DFT results

amorphous InGaZnO4 containing one interstitial O2 molecule, site next to a void, relaxing at q = 0 to triplet O2 with no O–metal bonds
functional: DD-PBE0
remark: a learned potential made the glass; not checked against measurements, and a related check on crystals missed; one site in one model; includes a lasting rearrangement of the glass
effective two-electron correlation energy (U_eff): 0.00 eV